* Na₂SrSe₂ [No. 164], (112̄0) biaxial strain, ε = +1%: DFT-HSE06 volume 28.1 Å³ per atom